{"compound": "protolytic equilibrium [Au(C3H3O4)(H2O)] ⇌ [Au(C3H3O4)(OH)]⁻ + H⁺ in aqueous medium", "system": "ligand, in any protonation state: malonate", "method": "ωB97M-V/SMD//B3LYP-D4 with 12 explicit outer waters", "remark": "this method missed its lab check; the method's mean absolute error on like measurements is 1.6 log units", "pKa at 25 °C": 5.7, "standard Gibbs energy of reaction at 25 °C [kJ/mol]": 32.6}
{"compound": "reaction WOCl4* → WCl4* + O* on Si-terminated tetragonal WSi2(112) precovered with 4.8 CH3 per nm²", "system": "slab cell with a surface area of 1.24 nm²", "method": "harmonic transition-state theory on r2SCAN+rVV10//rev-vdW-DF2", "remark": "the same calculation in rev-vdW-DF2 missed its lab check on clean surfaces' barriers; includes a transfer of charge that depends on the cell, and is probably overstated; may be too fast, as any rise to the separated fragments isn't counted", "log10 of the forward rate constant in s⁻¹ (200 °C)": 0.7, "log10 of the forward rate constant in s⁻¹ (300 °C)": 2.6, "log10 of the forward rate constant in s⁻¹ (400 °C)": 4.0}
{"compound": "C substituting for O, with H added, near the a-Al2O3/a-InGaZnO4 interface", "system": "0.1 angstroms inside the InGaZnO4 (amorphous) from interface 2", "method": "TASK", "remark": "one site in one model; the glass itself may hold the carrier; the defect moves or rebonds away from this site; its depth differs with its charge; the same calculation in HSE06 missed its lab check", "transition level above valence band of amorphous InGaZnO4 (+3/-1) [eV]": 1.90}
{"compound": "addition OsO4(g) + HBr(g) → OsO3(OH)Br(g)", "method": "ωB97X-D3(BJ)", "reaction entropy at 298 K and 1 bar [J/(mol K)]": -125.5, "zero-point contribution to the reaction enthalpy [kJ/mol]": 16.6}
{"compound": "decomposition of SiCl4* to SiCl3* + Cl* over silicon-terminated Mo3Si(110) with preadsorbed nitrogen (11.8 atoms/nm²)", "system": "slab cell with a surface area of 1.35 nm²", "method": "harmonic transition-state theory on rev-vdW-DF2", "remark": "this method missed its lab check on clean surfaces' barriers; the layer has a lower arrangement that the search missed; the surface itself rearranges; counts from the reactant's rearranged layer; may include a further rebuilding of the surface", "log10 of the reaction probability per collision from the gas (300 °C, if the layer doesn't block it)": -3.1}
{"compound": "partially Br-exchanged GaN(10-10) (4.1 NH2 per nm² replaced by Br), originally with one NH2 on each top Ga and one H on each top N", "system": "removal of one surface atom as GaBr3(g), 0.99 nm² slab cell", "method": "rev-vdW-DF2//r2SCAN+rVV10", "remark": "not checked against measurements; an upper bound", "removal energy (at the easiest site found, with any ligands taken from the surface) [eV]": 8.22}
{"compound": "gaseous Te(OiPr)2", "system": "name: diisopropoxotellurium", "method": "ωB97M-V//ωB97X-D3(BJ)", "Te 5p share of the orbital emptied by vertical ionization [%]": 88, "O 2p share of the orbital emptied by vertical ionization [%]": 8, "root-mean-square radius of the orbital emptied by vertical ionization [Å]": 1.7}
{"compound": "TaB2 (tantalum diboride)", "space_group": "No. 191", "system": "vacancy-mediated migration of In, Ta-site substitutional–vacancy pair, vacancy also on the Ta site", "method": "DFT (r2SCAN)", "Bader charge of In (at the transition state) [e]": 0.89, "magnetic moment of In (at the transition state) [μB]": 0.01, "relaxation volume (at the transition state) [Å³]": 9.0, "shortest In-B distance (at the transition state) [Å]": 2.32, "shortest In-Ta distance (at the transition state) [Å]": 2.57}
{"compound": "a-InZnO (In:Zn = 1:2)", "system": "In atom (bonded to 6 O; 3.40 Å from the defect) at an O vacancy holding one H (charge -1; as H on metal; the missing O was bonded to 4 Zn; nearest metals Zn at 1.6 Å, Zn at 1.6 Å, Zn at 1.8 Å, Zn at 2.1 Å and Zn at 3.3 Å)", "method": "DFT (r2SCAN)", "remark": "not checked against measurements; a learned potential made the glass; it may ionize in a larger cell; metals trap two of the electrons, and in HSE06 such forms are almost never as stable as charge +1; without the cell's charged background, about 0.2 eV higher per unit of positive charge; with the core hole its sign may differ", "initial-state In 1s binding-energy shift (relative to its element's mean in the defect-free film) [eV]": 0.04, "initial-state In 1s binding-energy shift (relative to the same atom without the defect) [eV]": 0.02}
{"compound": "cubic zinc-blende GaN with 12.5% of the cations substituted by Mg and 12.5% by Sn", "system": "σ = 0, single SQS configuration, Ga36Mg6Sn6N48", "method": "DFT-PBEsol", "remark": "not checked against measurements", "lattice constant a [Å]": 4.577}
{"compound": "dimerized Ge(100) slab (2×1 reconstruction, one terminal H per dimer atom)", "system": "band of the N-C stretch of CH3 bonded to N (mixed with the N-C stretch of CH2 bonded to C and N; C-C stretch of CH3 bonded to C; the higher in wavenumber of 2 such; 2 modes per cell) at the reacting site after the step Ge-H* + Hf(NEtMe)4 → Ge-Hf(NEtMe)3* + HNEtMe, 1.3 nm² per periodic cell", "method": "rev-vdW-DF2", "remark": "the product may have lower forms", "mean length of the stretching bonds [Å]": 1.457}
{"compound": "ordered Hf0.5Zr0.5O2", "space_group": "No. 65", "system": "Pt_Zr", "method": "DD-RSH-CAM", "remark": "a charge may not be stable", "zero phonon line (hole capture at charge -1) [eV]": 3.86, "relaxation energy (hole capture at charge -1) [eV]": 1.78, "mean phonon energy (hole capture at charge -1) [meV]": 59, "lower bound on the Huang Rhys factor (hole capture at charge -1)": 30.3, "classical barrier to nonradiative capture (hole capture at charge -1) [eV]": 0.61, "emission peak if radiative (hole capture at charge -1) [eV]": 2.08}